Computed values

LiMgAgSn (F-43m) was studied in DFT-r2SCAN, where its energy above competing phases equals 86 meV/atom and its states at Fermi level equals 0.13 per eV per atom. LiHfF5 (C2/c) was studied in DFT-r2SCAN, where its energy of formation equals -3.8 eV/atom. Within a learned potential, at 300 K with vibrations, on a structure that the potential relaxed and DFT didn't, Cd1 Mg2 Pb2 Pd5 (#160) is found to have a volume at 300 K with vibrations by a learned potential of 17.23 Å³ per atom. Within linear response in PBEsol, Bi1 Sb1 Zr6 (#200) is found to have an electron-phonon coupling λ of 1.29. Na2 Se3 Sn1 (#41) was studied in DFT-r2SCAN, where its binding energy of the lowest exciton with the ions' screening equals 0.0645 eV, its radius of the lowest exciton with the ions' screening equals 13.2 Å, its share by which the ions weaken the lowest exciton's binding equals 47 %, its phonon energy under which nine tenths of the ions' screening lies equals 33 meV and its ratio of the direct exciton's binding energy to the energy of the highest polar phonons equals 1.93. Sb1 Ta1 Tc2 (#225) was studied in DFT-r2SCAN, where its net moment equals 0.0 μB/atom. Bi2 Li1 O6 Sb1 (#14) was studied in DD-r2SCANH with spin-orbit coupling, where its theoretical band gap equals 4.2 eV. Cs1 Nb1 S1 Se2 (#36) was studied in DFT-HSE06, where its theoretical band gap equals 0.7 eV. Within r2SCAN+rVV10, Ba4PtCd3 (Im-3m) is found to have a volume of 34 Å³/atom. SrAuSi (P63/mmc) was studied in DFT-r2SCAN, where its energy of formation equals -0.7 eV/atom. Within r2SCAN+rVV10, FLiBe (#227) is found to have an energy of formation of -3.4 eV/atom. Measurements on Li2BeF4 (R-3) find a formation enthalpy of -544.25 kcal/mol, or -3.3716 eV/atom (298 K). Ba2Hg2Zn (Immm) was studied in r2SCAN+rVV10, where its density equals 7.65 g/cm³, its energy above competing phases equals 102 meV/atom, its cohesive energy equals 1.94 eV/atom and its states at Fermi level equals 0.69 per eV per atom. ordered InGe0.5Si0.5O3 (#5) was studied in DFT-HSE06, where its energy of formation equals -1.8 eV/atom. Within r2SCAN+rVV10, K1 Li4 Sb4 (#71) is found to have a volume of 23 Å³/atom. Within r2SCAN+rVV10, bismuth chloride (#62) is found to have a density of 5.04 g/cm³ and a cohesive energy of 2.84 eV/atom. Experiment gives BiCl3 (Pna21) a density of 4.75 g/cm³ (printed as specific gravity) and a cohesive energy of 951.2 kJ/mol (298 K, standard enthalpy of atomisation). Within rev-vdW-DF2, HgCdI4 (P-4m2) is found to have an energy of formation of -0.4 eV/atom. Cs1 F3 Hf2 Se3 (#147) was studied in r2SCAN+rVV10, where its lowest optical vibration equals 14 cm⁻¹ and its highest vibration at Γ, with the longitudinal shift equals 581 cm⁻¹. Within DFT-HSE06, cesium aluminum molybdate (#164) is found to have an electronic permittivity of 2.65, a lowest optical vibration at Γ of 23 cm⁻¹ and a highest vibration at Γ, with the longitudinal shift of 1041 cm⁻¹. N1 P1 Sr3 (#221) was studied in r2SCAN+rVV10, where its energy of formation equals -1.0 eV/atom. Within DFT-r2SCAN, Na1 Tl3 (#221) is found to have a highest vibration at Γ, without the longitudinal shift of 136 cm⁻¹, a lowest optical vibration of 40 cm⁻¹ and a frequency of Na in step with its own copies of 130 cm⁻¹. Within DFT-r2SCAN, KPtSbO4 (Pnma) is found to have a theoretical least direct gap of 1.50 eV. Within r2SCAN, of the electrons alone, at long wavelengths, cubic lanthanum oxyfluoride (#216) is found to have a refractive index of 1.882 and a birefringence of 0.000. Within DFT-HSE06, metaboric acid (#19) is found to have a theoretical band gap of 9.0 eV. Within r2SCAN+rVV10, Ag1 Br5 Cl4 (#81) is found to have a density of 3.69 g/cm³ and a cohesive energy of 1.75 eV/atom.